Relaxed structures from a DFT study of interstitial Pt at the 90° Shockley partial in Si (Fd-3m)

They can include metastable forms and reference structures, such as a clean host or a free molecule. Learned potentials proposed many of the starting structures, and made any amorphous part.

The defect in the dipole's cell (PtSi576, charge -1, net moment 1 μB), relaxed in r2SCAN:
577
Lattice="18.8433 -18.9121 -0.0004 21.0148 18.9121 -0.0003 0 0 15.3992" pbc="T T T"
Si 16.46 -12.997 0.033
Si 23.082 -12.993 0.044
Si 18.671 -12.205 0.033
Si 25.253 -12.158 0.042
Si 11.926 -9.859 0.025
Si 25.22 -9.826 0
Si 7.472 -6.661 0.046
Si 9.702 -5.793 0.043
Si 31.744 -2.855 0.006
Si 30.706 3.405 0.047
Si 30.704 5.808 0.023
Si 32.945 6.655 0.035
Si 26.252 9.048 0.007
Si 21.784 9.846 -0.002
Si 28.49 9.852 0.031
Si 15.158 12.202 0.032
Si 21.755 12.206 0.026
Si 17.352 12.984 0.011
Si 23.97 12.995 0.039
Si 17.27 15.327 0.031
Si 21.011 -16.154 0.085
Si 16.551 -15.358 0.061
Si 9.693 -3.376 0.064
Si 5.071 -2.75 0.096
Si 38.125 -0.409 0.078
Si 35.937 0.395 0.085
Si 35.352 2.718 0.084
Si 8.647 2.899 0.128
Si 4.342 3.566 0.094
Si 23.876 15.355 0.072
Si 19.452 16.139 0.053
Si 4.749 -0.393 0.245
Si 2.496 0.401 0.164
Si 9.094 0.621 0.527
Si 33.004 0.711 0.872
Si 11.36 0.631 1.428
Si 15.736 -0.397 1.703
Si 13.143 -3.478 1.827
Si 19.881 -3.548 1.848
Si 15.441 -2.744 1.829
Si 28.875 -0.587 1.789
Si 22.358 -0.389 1.808
Si 17.995 0.395 1.775
Si 24.598 0.403 1.794
Si 18.277 2.745 1.83
Si 11.774 2.913 1.789
Si 20.513 3.547 1.85
Si 13.988 3.6 1.812
Si 15.301 -12.232 1.949
Si 15.283 -9.857 1.922
Si 21.938 -9.851 1.925
Si 28.519 -9.788 1.88
Si 17.514 -9.066 1.917
Si 24.132 -9.045 1.921
Si 30.734 -6.776 1.887
Si 17.547 -6.701 1.882
Si 24.145 -6.704 1.891
Si 13.079 -5.86 1.879
Si 19.777 -5.908 1.881
Si 26.345 -5.934 1.877
Si 32.886 -5.886 1.94
Si 26.396 -3.601 1.862
Si 28.598 -2.902 1.869
Si 34.999 -2.8 1.943
Si 22.112 -2.742 1.852
Si 34.778 -0.468 1.91
Si 24.949 2.745 1.867
Si 27.252 3.474 1.885
Si 14.05 5.94 1.851
Si 20.626 5.906 1.879
Si 27.329 5.853 1.909
Si 16.253 6.713 1.872
Si 22.86 6.695 1.893
Si 9.685 6.807 1.869
Si 16.273 9.06 1.905
Si 22.895 9.058 1.92
Si 11.904 9.82 1.881
Si 25.128 9.842 1.934
Si 18.474 9.854 1.915
Si 18.439 12.207 1.945
Si 17.695 -16.149 1.99
Si 19.891 -15.355 2.002
Si 13.071 -13.049 1.965
Si 19.784 -13 1.964
Si 21.98 -12.204 1.963
Si 10.808 -9.035 1.952
Si 10.822 -6.629 1.956
Si 6.317 -5.89 1.976
Si 6.247 -3.518 2.009
Si 32.798 -3.523 1.992
Si 8.467 -2.651 2.024
Si 31.84 2.606 1.995
Si 5.442 2.768 2.029
Si 34.114 3.473 1.985
Si 7.569 3.664 2.041
Si 7.508 5.996 1.973
Si 29.59 6.617 1.959
Si 29.603 9.023 1.956
Si 25.106 12.213 1.96
Si 20.64 12.995 1.956
Si 20.542 15.349 1.988
Si 22.738 16.147 2.004
Si 1.434 -0.403 2.09
Pt 31.05 0.283 2.116
Si 39.046 0.405 2.062
Si 5.816 0.421 2.194
Si 8.093 -0.312 2.384
Si 12.374 -0.305 3.424
Si 14.666 0.406 3.604
Si 12.022 -2.648 3.743
Si 19.057 -0.402 3.716
Si 25.585 -0.41 3.736
Si 27.818 0.301 3.679
Si 21.302 0.407 3.741
Si 14.993 2.751 3.729
Si 10.773 3.763 3.739
Si 18.625 -9.855 3.847
Si 25.221 -9.824 3.849
Si 14.158 -9.061 3.843
Si 20.838 -9.06 3.844
Si 27.418 -9.044 3.808
Si 14.189 -6.678 3.808
Si 20.863 -6.703 3.812
Si 27.417 -6.724 3.801
Si 29.636 -6.037 3.801
Si 16.442 -5.909 3.802
Si 23.073 -5.902 3.812
Si 29.633 -3.732 3.794
Si 16.54 -3.545 3.762
Si 23.163 -3.548 3.786
Si 18.798 -2.755 3.771
Si 25.373 -2.763 3.782
Si 28.334 2.633 3.821
Si 21.592 2.757 3.778
Si 17.214 3.541 3.758
Si 23.852 3.545 3.793
Si 17.318 5.899 3.792
Si 23.963 5.907 3.819
Si 10.778 6.068 3.781
Si 12.997 6.746 3.782
Si 19.535 6.696 3.807
Si 26.218 6.673 3.834
Si 12.998 9.065 3.804
Si 19.568 9.055 3.835
Si 21.785 9.844 3.849
Si 15.184 9.868 3.823
Si 21.011 -16.155 3.933
Si 16.535 -15.368 3.904
Si 16.442 -13.006 3.879
Si 23.083 -12.993 3.893
Si 18.658 -12.215 3.88
Si 25.254 -12.157 3.892
Si 11.919 -9.867 3.875
Si 7.473 -6.662 3.895
Si 9.703 -5.794 3.892
Si 9.695 -3.377 3.913
Si 5.071 -2.752 3.945
Si 31.719 -2.746 3.946
Si 37.892 -0.397 3.95
Si 35.594 0.39 3.95
Si 35.325 2.751 3.906
Si 30.676 3.346 3.928
Si 4.343 3.567 3.943
Si 30.696 5.773 3.899
Si 32.929 6.643 3.887
Si 26.251 9.052 3.858
Si 28.491 9.851 3.881
Si 15.142 12.211 3.85
Si 21.755 12.204 3.876
Si 17.329 13.007 3.867
Si 23.97 12.992 3.889
Si 17.229 15.358 3.899
Si 23.876 15.352 3.922
Si 19.408 16.162 3.905
Si 2.505 0.402 4.014
Si 8.649 2.899 3.978
Si 4.755 -0.394 4.095
Si 31.072 -0.484 4.362
Si 9.097 0.62 4.375
Si 11.361 0.632 5.276
Si 28.944 -0.647 5.467
Si 15.737 -0.397 5.559
Si 17.996 0.394 5.638
Si 11.775 2.914 5.638
Si 28.517 -9.792 5.729
Si 30.729 -6.781 5.728
Si 17.547 -6.699 5.733
Si 24.142 -6.71 5.74
Si 13.079 -5.86 5.729
Si 19.777 -5.907 5.734
Si 26.343 -5.946 5.725
Si 26.384 -3.617 5.708
Si 13.143 -3.478 5.677
Si 19.879 -3.547 5.704
Si 28.586 -2.934 5.701
Si 15.442 -2.744 5.681
Si 22.11 -2.743 5.71
Si 22.35 -0.389 5.681
Si 24.586 0.408 5.676
Si 18.276 2.744 5.684
Si 24.94 2.75 5.724
Si 20.513 3.546 5.707
Si 27.239 3.489 5.736
Si 13.988 3.601 5.662
Si 14.049 5.94 5.702
Si 20.626 5.906 5.732
Si 16.252 6.716 5.715
Si 22.86 6.694 5.748
Si 9.685 6.804 5.718
Si 16.271 9.064 5.742
Si 11.9 9.816 5.728
Si 17.686 -16.15 5.834
Si 19.885 -15.358 5.846
Si 13.083 -13.025 5.813
Si 19.779 -13.002 5.81
Si 15.31 -12.219 5.801
Si 21.976 -12.207 5.811
Si 21.935 -9.854 5.774
Si 15.287 -9.848 5.773
Si 17.517 -9.062 5.768
Si 10.808 -9.035 5.802
Si 24.129 -9.049 5.77
Si 10.823 -6.629 5.805
Si 6.318 -5.891 5.824
Si 32.897 -5.944 5.787
Si 32.821 -3.604 5.823
Si 34.966 -2.752 5.831
Si 34.164 3.516 5.837
Si 27.324 5.864 5.763
Si 7.508 5.995 5.822
Si 29.586 6.626 5.812
Si 29.602 9.028 5.809
Si 22.896 9.057 5.772
Si 25.128 9.84 5.787
Si 18.472 9.856 5.759
Si 18.434 12.21 5.785
Si 25.107 12.211 5.811
Si 20.634 13.002 5.798
Si 20.531 15.359 5.825
Si 22.73 16.149 5.845
Si 6.248 -3.519 5.857
Si 8.468 -2.652 5.872
Si 1.404 -0.403 5.907
Si 34.555 -0.409 5.933
Si 39 0.401 5.867
Si 31.937 2.667 5.871
Si 5.444 2.768 5.877
Si 7.57 3.663 5.889
Si 5.824 0.422 6.04
Si 8.098 -0.312 6.233
Si 32.26 0.326 6.17
Si 12.371 -0.305 7.273
Si 28.008 0.307 7.438
Si 25.723 -0.4 7.547
Si 14.66 0.406 7.454
Si 29.637 -6.052 7.65
Si 29.635 -3.749 7.629
Si 16.541 -3.542 7.615
Si 23.184 -3.534 7.637
Si 18.799 -2.753 7.627
Si 25.403 -2.746 7.627
Si 12.021 -2.648 7.592
Si 19.064 -0.4 7.58
Si 21.317 0.405 7.616
Si 28.384 2.655 7.642
Si 14.991 2.751 7.58
Si 21.595 2.757 7.636
Si 17.211 3.545 7.607
Si 10.773 3.764 7.589
Si 17.316 5.903 7.638
Si 10.778 6.069 7.632
Si 12.995 6.749 7.632
Si 16.454 -12.993 7.73
Si 23.082 -12.993 7.741
Si 18.669 -12.206 7.73
Si 25.254 -12.158 7.741
Si 11.925 -9.856 7.726
Si 18.633 -9.846 7.697
Si 25.221 -9.825 7.699
Si 14.163 -9.054 7.695
Si 20.847 -9.052 7.695
Si 27.417 -9.048 7.659
Si 7.472 -6.659 7.746
Si 14.191 -6.673 7.659
Si 20.875 -6.693 7.663
Si 27.417 -6.729 7.65
Si 16.444 -5.906 7.654
Si 23.088 -5.89 7.662
Si 9.703 -5.794 7.742
Si 23.856 3.543 7.655
Si 30.71 5.795 7.747
Si 23.964 5.905 7.674
Si 19.533 6.699 7.655
Si 26.221 6.67 7.693
Si 32.945 6.657 7.738
Si 12.996 9.07 7.654
Si 19.566 9.057 7.68
Si 26.252 9.051 7.712
Si 15.192 9.849 7.673
Si 21.782 9.849 7.695
Si 28.49 9.855 7.732
Si 15.159 12.184 7.701
Si 21.752 12.209 7.719
Si 17.338 13.004 7.713
Si 23.968 12.995 7.735
Si 17.241 15.356 7.741
Si 21.009 -16.154 7.776
Si 16.556 -15.353 7.758
Si 9.695 -3.377 7.762
Si 31.767 -2.875 7.787
Si 5.07 -2.75 7.789
Si 37.956 -0.394 7.804
Si 2.492 0.401 7.836
Si 35.697 0.401 7.811
Si 35.358 2.758 7.763
Si 8.649 2.9 7.827
Si 30.723 3.383 7.768
Si 4.342 3.566 7.789
Si 23.874 15.355 7.765
Si 19.421 16.159 7.756
Si 4.748 -0.393 7.928
Si 31.335 -0.599 8.201
Si 9.1 0.622 8.223
Si 11.361 0.632 9.126
Si 29.114 -0.604 9.267
Si 15.729 -0.396 9.408
Si 13.141 -3.476 9.527
Si 28.652 -2.888 9.538
Si 15.438 -2.742 9.531
Si 22.432 -0.389 9.527
Si 17.985 0.399 9.486
Si 24.715 0.392 9.518
Si 18.272 2.75 9.534
Si 11.774 2.914 9.488
Si 13.986 3.602 9.512
Si 15.293 -9.84 9.624
Si 21.947 -9.842 9.624
Si 28.518 -9.791 9.581
Si 17.524 -9.055 9.618
Si 24.142 -9.034 9.62
Si 30.732 -6.775 9.585
Si 17.555 -6.692 9.583
Si 24.163 -6.69 9.589
Si 32.919 -5.983 9.64
Si 13.079 -5.857 9.579
Si 19.787 -5.9 9.584
Si 26.369 -5.916 9.573
Si 26.434 -3.578 9.552
Si 19.893 -3.541 9.554
Si 22.129 -2.736 9.561
Si 24.977 2.742 9.57
Si 27.283 3.463 9.588
Si 20.508 3.55 9.556
Si 27.34 5.849 9.614
Si 14.049 5.941 9.552
Si 20.622 5.909 9.58
Si 16.254 6.711 9.567
Si 22.856 6.698 9.596
Si 9.684 6.804 9.569
Si 16.276 9.054 9.595
Si 22.894 9.06 9.619
Si 11.9 9.82 9.582
Si 25.126 9.844 9.635
Si 18.475 9.852 9.608
Si 18.442 12.205 9.632
Si 20.641 12.999 9.647
Si 17.706 -16.142 9.686
Si 19.901 -15.349 9.696
Si 13.097 -13.016 9.665
Si 19.79 -12.993 9.66
Si 15.323 -12.21 9.653
Si 21.986 -12.197 9.661
Si 10.811 -9.031 9.654
Si 10.823 -6.626 9.656
Si 6.316 -5.887 9.672
Si 32.866 -3.657 9.679
Si 6.247 -3.515 9.704
Si 35 -2.767 9.68
Si 8.468 -2.652 9.72
Si 39.061 0.412 9.711
Si 31.977 2.659 9.709
Si 5.442 2.769 9.724
Si 34.193 3.527 9.688
Si 7.568 3.664 9.738
Si 7.507 5.995 9.672
Si 29.595 6.63 9.662
Si 29.605 9.033 9.658
Si 25.106 12.215 9.657
Si 20.543 15.354 9.674
Si 22.74 16.148 9.694
Si 1.443 -0.401 9.754
Si 34.695 -0.412 9.777
Si 5.821 0.422 9.878
Si 32.439 0.326 9.994
Si 8.096 -0.312 10.076
Si 12.366 -0.304 11.124
Si 14.655 0.408 11.305
Si 12.019 -2.647 11.443
Si 19.072 -0.398 11.412
Si 25.85 -0.402 11.421
Si 28.223 0.278 11.373
Si 21.329 0.406 11.434
Si 14.989 2.752 11.43
Si 10.771 3.761 11.439
Si 18.64 -9.839 11.547
Si 25.228 -9.815 11.549
Si 14.168 -9.05 11.545
Si 20.854 -9.045 11.544
Si 27.424 -9.033 11.509
Si 14.193 -6.669 11.509
Si 20.885 -6.686 11.512
Si 27.43 -6.71 11.502
Si 29.647 -6.015 11.503
Si 16.446 -5.903 11.502
Si 23.1 -5.881 11.511
Si 29.656 -3.701 11.493
Si 16.542 -3.54 11.462
Si 23.208 -3.525 11.484
Si 18.802 -2.75 11.47
Si 25.436 -2.734 11.478
Si 28.431 2.649 11.51
Si 21.602 2.758 11.475
Si 17.208 3.547 11.46
Si 23.866 3.542 11.49
Si 17.314 5.905 11.494
Si 23.965 5.906 11.516
Si 10.777 6.066 11.482
Si 12.994 6.747 11.483
Si 19.533 6.698 11.506
Si 26.222 6.669 11.534
Si 12.997 9.068 11.505
Si 19.568 9.055 11.531
Si 15.198 9.835 11.528
Si 21.784 9.846 11.546
Si 21.018 -16.15 11.629
Si 16.576 -15.345 11.61
Si 16.466 -12.986 11.582
Si 23.087 -12.987 11.592
Si 18.679 -12.199 11.581
Si 25.258 -12.151 11.591
Si 11.93 -9.852 11.577
Si 7.47 -6.655 11.593
Si 9.701 -5.791 11.592
Si 9.692 -3.375 11.613
Si 31.812 -2.871 11.61
Si 5.075 -2.75 11.64
Si 38.036 -0.393 11.642
Si 35.812 0.419 11.639
Si 35.383 2.765 11.617
Si 30.753 3.388 11.61
Si 4.348 3.572 11.64
Si 30.726 5.801 11.59
Si 32.958 6.663 11.591
Si 26.251 9.051 11.557
Si 28.488 9.861 11.578
Si 15.172 12.165 11.56
Si 21.757 12.204 11.569
Si 17.35 12.991 11.563
Si 23.972 12.993 11.585
Si 17.261 15.34 11.592
Si 23.88 15.353 11.615
Si 19.438 16.153 11.605
Si 2.525 0.408 11.683
Si 8.645 2.898 11.677
Si 4.767 -0.392 11.778
Si 31.53 -0.575 11.996
Si 9.089 0.619 12.075
Si 11.354 0.631 12.978
Si 15.733 -0.396 13.252
Si 22.416 -0.388 13.348
Si 17.992 0.397 13.324
Si 24.686 0.395 13.324
Si 11.771 2.913 13.339
Si 28.518 -9.79 13.43
Si 30.733 -6.767 13.435
Si 17.555 -6.691 13.431
Si 24.169 -6.683 13.44
Si 13.079 -5.857 13.429
Si 19.787 -5.899 13.43
Si 26.375 -5.903 13.426
Si 26.447 -3.56 13.411
Si 13.141 -3.476 13.376
Si 19.893 -3.54 13.397
Si 28.67 -2.87 13.425
Si 15.439 -2.742 13.379
Si 22.129 -2.736 13.4
Si 29.263 -0.591 13.386
Si 18.276 2.747 13.38
Si 24.972 2.743 13.409
Si 20.513 3.549 13.4
Si 27.275 3.468 13.429
Si 13.984 3.601 13.363
Si 14.048 5.94 13.403
Si 20.625 5.908 13.429
Si 16.251 6.715 13.425
Si 22.859 6.696 13.443
Si 9.685 6.805 13.418
Si 11.9 9.826 13.428
Si 17.711 -16.141 13.543
Si 19.904 -15.346 13.548
Si 13.11 -13.015 13.518
Si 19.792 -12.991 13.513
Si 15.33 -12.205 13.504
Si 21.988 -12.194 13.512
Si 15.297 -9.837 13.474
Si 21.949 -9.839 13.474
Si 17.526 -9.053 13.467
Si 10.811 -9.03 13.502
Si 24.144 -9.029 13.47
Si 10.823 -6.626 13.505
Si 32.925 -5.982 13.489
Si 6.316 -5.889 13.525
Si 32.868 -3.657 13.523
Si 35.014 -2.778 13.519
Si 34.208 3.529 13.546
Si 27.336 5.852 13.454
Si 7.508 5.995 13.522
Si 29.589 6.639 13.496
Si 29.603 9.038 13.5
Si 16.273 9.061 13.46
Si 22.895 9.059 13.469
Si 18.477 9.846 13.459
Si 25.127 9.842 13.484
Si 18.448 12.195 13.483
Si 25.105 12.213 13.51
Si 20.647 12.991 13.497
Si 20.555 15.344 13.523
Si 22.749 16.147 13.544
Si 6.246 -3.516 13.558
Si 8.466 -2.651 13.573
Si 1.481 -0.398 13.598
Si 34.849 -0.412 13.583
Si 39.12 0.421 13.55
Si 31.986 2.693 13.562
Si 5.441 2.769 13.578
Si 7.568 3.663 13.59
Si 5.812 0.421 13.742
Si 32.643 0.414 13.814
Si 8.089 -0.312 13.934
Si 12.369 -0.305 14.973
Si 27.961 0.294 15.224
Si 14.66 0.406 15.152
Si 16.542 -3.542 15.31
Si 23.185 -3.535 15.331
Si 18.801 -2.753 15.316
Si 25.403 -2.745 15.329
Si 12.02 -2.648 15.293
Si 31.057 -0.612 15.257
Si 19.067 -0.4 15.254
Si 25.686 -0.398 15.271
Si 21.32 0.405 15.269
Si 14.991 2.75 15.278
Si 21.599 2.756 15.322
Si 17.212 3.543 15.307
Si 23.863 3.54 15.335
Si 10.772 3.764 15.29
Si 17.317 5.901 15.343
Si 10.778 6.07 15.331
Si 12.996 6.751 15.331
Si 18.635 -9.846 15.397
Si 14.163 -9.055 15.394
Si 20.848 -9.051 15.394
Si 27.414 -9.048 15.358
Si 14.191 -6.673 15.358
Si 20.875 -6.693 15.36
Si 27.411 -6.73 15.353
Si 29.629 -6.057 15.363
Si 16.444 -5.906 15.351
Si 23.088 -5.89 15.36
Si 29.627 -3.758 15.361
Si 28.375 2.646 15.36
Si 23.966 5.903 15.365
Si 19.534 6.698 15.357
Si 26.223 6.666 15.382
Si 12.997 9.072 15.353
Si 19.568 9.056 15.386
Si 15.19 9.862 15.39
